Calculated properties

1. RuFe in #8, +1% isotropic strain within the (001) plane: PBE+rVV10L (remark: doubtful) density of states within about 0.2 eV of the Fermi level 1.475 states/eV per atom
2. Ba2Hf2P3F3 in #187: LDA density of states within about 0.2 eV of the Fermi level 0.293 states/eV per atom